Simulation summary

When MoOF4 adsorbed on a full inhibitor layer of butanethiol (bound by BuSH → C4H9* + S* + ½ H2; 2.7 per nm²) on bare tungsten(110) (slab cell with a surface area of 1.48 nm²) is calculated with optB88-vdW//r2SCAN+rVV10 (remark: not checked against measurements; the inhibitors move aside, over an unknown barrier), the molecular E_ads, negative for exothermic adsorption is -2.62 eV.